First-principles data

compound  system  theory  remark  result
bare Pt(111) surface  reaction B2H6 → H* + B2H5* (dissociative adsorption), 1.07 nm² simulation cell  rev-vdW-DF2//r²SCAN+rVV10  not checked against measurements; its electronic state is in doubt; other bonds change too  reaction energy from separated reactants to product -1.76 eV
reaction MoP* → Mo* + P* on Mo/N-terminated β-Mo2N(001)  -  rev-vdW-DF2  this method puts whole depositions too far uphill  reaction energy with each species adsorbed separately 0.06 eV
decomposition of adsorbed SiBr4 to adsorbed SiBr3 and adsorbed Br on silicon-terminated Mo3Si(110) with 11.8 preadsorbed silicon atoms per square nanometer  periodic surface cell of 1.35 square nanometres  r²SCAN+rVV10//rev-vdW-DF2  not checked against measurements; the surface itself rearranges  reaction energy with each species adsorbed separately -1.30 eV
H-covered Si(001)-2×1 with unrebonded SB steps  reaction H(g) + H* → H2(g) (abstraction by a radical) at a surface Si atom at a step's edge, 4.73 nm² cell  HSE06-D3(BJ)//r²SCAN+rVV10  not checked against measurements  E(separated products) − E(separated reactants) -1.11 eV
the reaction ZrCp2Cl2* + AlCl3* → ZrCp2Cl* + AlCl4* on Al-terminated D023-ZrAl3(110)  -  r²SCAN+rVV10//rev-vdW-DF2  this method puts whole depositions too far uphill  reaction energy with each species adsorbed separately -0.02 eV
reaction Ti(N(CH3)2)2Cl2* → Ti(N(CH3)2)Cl2* + N(CH3)2* on Si-terminated C49-TiSi2(021) (axes a < c < b)  -  optB88-vdW//rev-vdW-DF2  this method puts whole depositions too far uphill  reaction energy with each species adsorbed separately -0.39 eV
the reaction Mo(acac)2* → Mo(acac)* + acac* on Mo(111)  acac: acetylacetonate  optB88-vdW//rev-vdW-DF2  this method puts whole depositions too far uphill  reaction energy with each species adsorbed separately -0.17 eV
reaction Al(iPr-amd)Cl* → Al(iPr-amd)* + Cl* on Al/Cu-terminated θ-CuAl2(101)  iPr-amd: N,N'-diisopropylacetamidinate  RPBE//rev-vdW-DF2  this method puts whole depositions too far uphill  reaction energy with each species adsorbed separately -0.20 eV
transfer of one iodine atom from SiH2I2* to the surface, leaving SiH2I*, on CoSi(100) (Co/Si-terminated, 3.4 preadsorbed CO/nm²)  periodic surface cell of 1.17 square nanometres  optB88-vdW//rev-vdW-DF2  not checked against measurements; an adsorbed state may be short-lived  reaction energy with each species adsorbed separately -0.63 eV
CHCHCHCHC* → CHCHC* + C2H2* on the Si-terminated HfSi(210) surface (b < c < a)  -  optB88-vdW//rev-vdW-DF2  not checked against measurements  reaction energy with each species adsorbed separately 0.37 eV
otherwise clean Si(001)-2×1 with one P atom occupying the closest equivalent top site that is not bonded to the site  reaction SiH2Cl* → SiH2* + Cl* (decomposition of an adsorbed fragment; the group's Cl moves to a surface Si atom that is three or more bonds from its site, and its Si atom bonds to a surface Si atom that is two bonds from its site) at the two atoms of one dimer (Si-SiH2Cl and Si-Cl), 2.36 nm² simulation cell  rev-vdW-DF2//r²SCAN+rVV10  not checked against measurements; the reference surface relaxed to a lower form  reaction energy for forming the product at the most favourable site found -0.70 eV
GeSe2 in the amorphous state  reaction Ge-Se + NH3 → Ge-NH2 + H-Se of one molecule with one Ge-Se bond, at one 2.4 Å bond picked for a low product, with the attacked Ge bonded to 4 Se, and the leaving Se to 1 Se and 1 Ge at an angle of 108° to the bond  rev-vdW-DF2 on r²SCAN+rVV10 geometries  the same calculation in r2SCAN+rVV10 missed its lab check on reaction energies; a learned potential made the glass  energy of the product minus that of the free molecule plus the empty glass 0.11 eV